First-principles data

The (111) facet of L12 MnPt3 (6.8 Å film) was studied in PBE, where its surface energy per unit area equals 1.7 J/m^2. Within r2SCAN, the (110) facet of ScAlN2 (P4/mmm) (6.4 Å film) (remark: doubtful: it includes the strain energy of another functional's geometry) is found to have a surface energy per unit area of 1.1 J/m^2. The (100) facet of columbite titanium(IV) oxide (9.1 Å film) was studied in PBEsol, where its surface energy per unit area equals 1.3 J/m^2. In the lab, TiO2 (rutile, P42/mnm) shows a mean surface energy of 2.2 J/m² (surface enthalpy). Within LDA, the (001) surface of β-RuP4 (P-1) (18.6 Å film) (remark: doubtful: it includes the strain energy of another functional's geometry) is found to have a surface energy per unit area of 1.9 J/m^2. The (100) facet of TaRuN (P4/nmm) (6.0 Å film) was studied in PBEsol (remark: doubtful: it includes the strain energy of another functional's geometry), where its surface energy per unit area equals 3.1 J/m^2. The (101) facet of NaGaSe2 (I4/mcm) (4.9 Å film) was studied in PET-MAD-S 1.6 (machine-learned potential), where its surface energy per unit area equals 0.2 J/m^2. Within WC, the (311) facet of α-aluminium (3.6 Å film) (remark: doubtful: it includes the strain energy of another functional's geometry) is found to have a surface energy per unit area of 1.2 J/m^2. When Al (Fm-3m) is measured, the mean surface energy is 1.08 J/m² (at the melting point). The (110) facet of thorium digermanide (ThGe2) (I4_1/amd) (7.1 Å film) was studied in PBEsol, where its surface energy per unit area equals 1.0 J/m^2.